DFT results

## Pt2AlSi in P4mm
r2SCAN results
electron occupation of the 5d subshell per platinum atom: 9.0
occupied Pt 5d band center relative to the Fermi level: -3.95 eV
electron occupation of the 3p subshell per aluminum atom: 2.1
occupied Al 3p band center relative to the Fermi level: -4.62 eV
electron occupation of the 3p subshell per silicon atom: 2.7
occupied Si 3p band center relative to the Fermi level: -4.75 eV

## TiRh6Ge in P4/mmm
r2SCAN results
unscreened free-electron (Drude) plasma energy: 4.43 eV
minimum Drude plasma frequency over polarization directions: 4.25 eV
energy of the lowest-lying plasmon: 23.19 eV
localized surface plasmon resonance quality factor −ε1/ε2 at 633 nm: 0.02
total solar absorptance of an opaque surface: 33 %
visible light transmittance of a 10 nm film: 9 %

## ZrVO4 in I41md
r²SCAN+U results
absolute value of the nuclear quadrupole coupling constant of vanadium: 10.1 MHz
highest ν_NQR(V): 1.97 MHz

## GaCr5S8 in Cm
r²SCAN shifted to the HSE06 gap results
calculated absorption onset energy minus bandgap: 0.22 eV
direct absorption edge (α = 10 μm⁻¹): 2.56 eV
α_direct at λ = 589 nm: 0.00 per μm
maximum theoretical PV efficiency for a 0.5-micrometer-thick absorber (direct absorption only): 15.0 %

## Ca2Cu7Al3 in P2/m
r2SCAN results
ħω_p: 5.76 eV
r.m.s. Fermi speed: 6.71 ×10⁵ m/s
ρ0 × λ: 10.9 ×10⁻¹⁶ Ω m²
smallest principal plasma frequency: 4.88 eV
Drude plasma energy (maximum over directions): 6.68 eV
ρ0λ along the best axis: 8.41 ×10⁻¹⁶ Ω m²

## La2GaGe in Amm2
r2SCAN results
electron occupation of the 5d subshell per lanthanum atom: 2.1
occupied La 5d band center relative to the Fermi level: -1.62 eV
electron occupation of the 4f subshell per lanthanum atom: 0.1
occupied La 4f band center relative to the Fermi level: -1.29 eV
electron occupation of the 4s subshell per gallium atom: 1.1
occupied Ga 4s band center relative to the Fermi level: -5.91 eV

## Ti4IrZn in C2/m
r2SCAN results
absorption cross section per particle volume (C_abs/V) for a small sphere immersed in water, 400 to 700 nm: 13 μm²/μm³
absorption cross section per particle volume (C_abs/V) for a small sphere immersed in water, 700 to 1350 nm: 3.6 μm²/μm³

## Ca2Al in I4/mmm
r2SCAN results
electron occupation of the 3p subshell per aluminum atom: 3.0
occupied Al 3p band center relative to the Fermi level: -1.36 eV

## Ba2GdTaO6 in Fm-3m
r2SCAN results
μ0M: 0.53 T

## Ba2Bi2Se5 in P-3m1
r²SCAN+rVV10 results
me* in the ab plane: 0.25 m₀
me*[001]: 1.1 m₀

## CaAu2ZnGa2 in P-3m1
r2SCAN results
3d-projected local density of states at the Fermi level per eV per calcium atom: 0.38
5d-projected local density of states at the Fermi level per eV per gold atom: 0.081
3d-projected local density of states at the Fermi level per eV per zinc atom: 0.008
4s-projected local density of states at the Fermi level per eV per gallium atom: 0.042
4p-projected local density of states at the Fermi level per eV per gallium atom: 0.45

## Rh4Si3P in Pm
r2SCAN results
C46: 2.8 GPa

## filled skutterudite Co4SnSb12, 121Sb Mössbauer parameters
r2SCAN results
Sb isomer shift relative to InSb: -1.00 mm/s
Sb quadrupole coupling constant: 7.85 mm/s
principal component of the electric field gradient at the antimony site: -17.9 ×10²¹ V/m²
Sb-site field-gradient asymmetry parameter: 0.69

## FeCu5Al2 in P4/mmm
r2SCAN results
unscreened free-electron (Drude) plasma energy: 6.72 eV
minimum Drude plasma frequency over polarization directions: 6.27 eV
energy of the lowest-lying plasmon: 17.10 eV
localized surface plasmon resonance quality factor −ε1/ε2 at 633 nm: 0.89
total solar absorptance of an opaque surface: 30 %
visible light transmittance of a 10 nm film: 33 %

## MgIn2Bi2 in Cm
r²SCAN+rVV10 results
ε2^inter(3 eV): 18
ε2^inter(5 eV): 4.0

## Ac2NiMnO6 in C2/m
r²SCAN+U shifted to the HSE06 gap results
index of refraction at 589 nm approximately perpendicular to the bc-plane: 2.51
n (E ∥ b, λ = 589 nm): 2.51
refractive index at 589 nm at 3° to the c axis: 2.52

## MoRhPt6 in C2/m
r2SCAN results
V/N: 15.0 Å^3/atom

## CaHfSb2 in R3m
r²SCAN+rVV10 results
average imaginary part of the interband relative permittivity (800–2500 nm): 15

## SrCaMgSbAs in Cmc21
r²SCAN+rVV10 results
E_form: -1.13 eV/atom

## LaMgPt2Si2 in P-3m1
r2SCAN results
average volume of lanthanum atoms by Bader partitioning: 21.7 Å^3
average volume of magnesium atoms by Bader partitioning: 5.2 Å^3
average volume of platinum atoms by Bader partitioning: 26.4 Å^3
average volume of silicon atoms by Bader partitioning: 16.4 Å^3

## SrLaBr5 in P21/m
r²SCAN with spin–orbit coupling results
valence-band spin splitting: 0.00 meV
k-linear spin-splitting coefficient of the valence band: 0.00 eV Å
conduction band spin-splitting energy: 0.00 meV
SOC-induced spin-splitting parameter α (conduction band): 0.00 eV Å

## Ba2Au2BiSb in P-6m2
r²SCAN+rVV10 results
V/N: 31.5 Å^3/atom

## La2MgCoSb in P4/mmm
r²SCAN+rVV10 results
5d-projected local density of states at the Fermi level per eV per lanthanum atom: 0.47
4f-projected local density of states at the Fermi level per eV per lanthanum atom: 0.098
3d-projected local density of states at the Fermi level per eV per cobalt atom: 0.18
5s-projected local density of states at the Fermi level per eV per antimony atom: 0.014
5p-projected local density of states at the Fermi level per eV per antimony atom: 0.31

## Ba4SnP in P4/mmm
r2SCAN results
remark: metallic, and in good metals electrons carry most of the heat
ratio of bulk modulus to shear modulus: 2.26
P-wave velocity VP: 3.01 km s⁻¹
transverse speed of sound: 1.59 km s⁻¹
Debye velocity: 1.77 km s⁻¹
Debye temperature TD: 151 K
lower limit of lattice thermal conductivity: 0.28 W m⁻¹ K⁻¹

## La4ZnAl2 in R-3m
r2SCAN results
colour parameter L*: 79
a* (CIELAB colour): 4
b* value: -5
CIELAB chroma: 6

## Co6GeSi in P4/mmm
r2SCAN results
absorption cross section per particle volume (C_abs/V) for a small sphere immersed in water, 400 to 700 nm: 16 μm²/μm³
absorption cross section per particle volume (C_abs/V) for a small sphere immersed in water, 700 to 1350 nm: 7.3 μm²/μm³

## Li2HgI4 in I-42m
r²SCAN with spin–orbit coupling results
SO split-off energy: 0.91 eV
valence-band spin splitting: 0.00 meV
k-linear spin-splitting coefficient of the valence band: 0.10 eV Å
conduction band spin-splitting energy: 0.00 meV
SOC-induced spin-splitting parameter α (conduction band): 0.17 eV Å

## Ba2Fe3HP6O22 in P-1
HSE06 results
highest Fe on-site moment magnitude within atom-centered spheres: 4.09 μB

## La10Se19 in P42/n
r²SCAN+rVV10 shifted to the HSE06 gap results
long-wavelength refractive index: 3.17
electronic contribution to the dielectric constant: 10.0
index of refraction at 589 nm: 4.00
zero-frequency electronic birefringence Δn(0): 0.550
double refraction for 589 nm light: 1.347
direct absorption edge (α = 1 μm⁻¹): 1.83 eV

## Sc6CoRu in I4/mmm
r2SCAN results
closest Sc–Co contact distance: 2.75 Å
closest Sc–Ru contact distance: 2.75 Å
dNN(Sc–Sc): 3.02 Å

## CaTi2TeO8 in C2/m
r2SCAN results
K: 62.6 GPa

## CdPt3O6 in Cmmm
r2SCAN results
me*[001]: 1.9 m₀
electron effective mass along the a axis: 3.6 m₀
me*[010]: 4.1 m₀